Calculated properties

Task: estimate the r2SCAN result for VRhSb (F-43m).
Answer: real permittivity ε′ at 633 nm 16 and imaginary permittivity ε″ at 633 nm 12

Task: estimate the r2SCAN result for IrCuAl2 (Cmme).
Answer: real permittivity ε′ at 633 nm 17 and imaginary permittivity ε″ at 633 nm 27

Q: What does r2SCAN give for MgPd2Au6 (P42/mnm)?
A: The real permittivity ε′ at 633 nm is -7.8 and the imaginary permittivity ε″ at 633 nm is 12.

Task: estimate the r²SCAN+rVV10 result for La4GaTe2Se (P2/m).
Answer: real permittivity ε′ at 633 nm 2.0 and imaginary permittivity ε″ at 633 nm 7.0

Task: estimate the r2SCAN result for Ti2Co4Ga3 (P-3m1).
Answer: real permittivity ε′ at 633 nm 21 and imaginary permittivity ε″ at 633 nm 23

Q: What does r2SCAN give for SrRh4In2Ge4 (I-42m)?
A: The real permittivity ε′ at 633 nm is 15 and the imaginary permittivity ε″ at 633 nm is 26.

Q: What does r2SCAN give for CoRuIr (Imm2)?
A: The real permittivity ε′ at 633 nm is -17 and the imaginary permittivity ε″ at 633 nm is 47.

Q: What does r2SCAN give for NdB6 (Pm-3m)?
A: The real permittivity ε′ at 633 nm is -0.10 and the imaginary permittivity ε″ at 633 nm is 1.0.